DFT results

ordered WS1.75Te0.25 (P3m1, #156), Br(S) (site 2 of 7), 1 out of 21 by PBE (remark: doubtful: it includes the strain energy of another functional's geometry) → substitution energy 2.13 eV
Ge6SeTe5 (Cm, #8), neutral V(Te) (site 1 of 5), supercell size: 36 atoms by r2SCAN → mean outward shift of the defect site's first shell of neighbours -0.105 Å, largest shift of a host atom 0.710 Å